Computed values

Al2B2N3P [Pmm2, no. 25] was studied in DFT (r2SCAN), where its average DOS within approximately ±0.2 eV of the Fermi level equals 0.148 states/eV per atom. ZrCuPb [P6_3/mmc, no. 194] (-1.2% isotropic strain within the (0001) plane) was studied in PW91, where its average DOS within approximately ±0.2 eV of the Fermi level equals 0.389 states/eV per atom, its ΔE vs. the undeformed cell equals 3.007 meV atom⁻¹ and its mean in-plane stress σ∥ (positive = tensile) equals -2.272 GPa. Within DFT (PBEsol), TiNiSi2 [P4/mmm, no. 123] (biaxially strained by +1.5% in the (110) plane, cell otherwise fixed) is found to have an average DOS within approximately ±0.2 eV of the Fermi level of 0.497 states/eV per atom, an average band velocity magnitude at EF of 4.039 10⁵ m/s, a ΔE vs. the undeformed cell of 6.551 meV atom⁻¹ and a mean in-plane stress σ∥ (positive = tensile) of 5.660 GPa. Na6GeS [P-6m2, no. 187] was studied in DFT (PBEsol), where its average DOS within approximately ±0.2 eV of the Fermi level equals 0.277 states/eV per atom. Within DFT (PBEsol), Mn6GaBi [P-6m2, no. 187] (uniaxial [0001] strain of +1.6%) is found to have an average DOS within approximately ±0.2 eV of the Fermi level of 0.942 states/eV per atom, a spin polarisation near the Fermi level of -0.45 % and a maximum atom-resolved spin moment of 1.984 Bohr magnetons. fcc Ir [Fm-3m] was studied in WC, where its average DOS within approximately ±0.2 eV of the Fermi level equals 0.893 states/eV per atom and its average band velocity magnitude at EF equals 8.075 10⁵ m/s. Within DFT (PBEsol), Co3Fe [P-6m2] is found to have an average DOS within approximately ±0.2 eV of the Fermi level of 1.032 states/eV per atom, an average band velocity magnitude at EF of 2.619 10⁵ m/s, a spin polarisation near the Fermi level of -66.76 % and a maximum atom-resolved spin moment of 2.549 Bohr magnetons. Pd [Fm-3m] was studied in DFT (PBEsol), where its average DOS within approximately ±0.2 eV of the Fermi level equals 2.150 states/eV per atom, its average band velocity magnitude at EF equals 2.946 10⁵ m/s, its shear modulus (VRH average) equals 53.43 GPa, its Young's modulus (Voigt–Reuss–Hill average) equals 147.6 GPa, its elastic tensor component C11 equals 247.5 GPa and its elastic tensor component C12 equals 186.8 GPa. Experiment gives it a shear modulus of 43 GPa (polycrystal, 298 K, coarse-grained, ultrasonic), a Young's modulus of 123 GPa (polycrystal, conventional grain size), a C11 of 227 GPa (cubic, single crystal, 298 K, adiabatic) and a C12 of 176.04 GPa (single crystal, 300 K).